Calculated properties

* c-silicon, Tc_i center, charge 0, spin 1/2, about D2d symmetry, nucleus: Tc with 10 Si at 2.43 to 2.74 Å, part of the defect and with the most spin: DD-PBE0 on HSE06 geometries (remark: sensitive to the k-mesh) site spin magnetisation (Voronoi-cell integration) 0.400 electrons